Simulation summary

InScP$_2$ in P4/mmm by DFT-PBEsol → average volume per atom 20 Å3/atom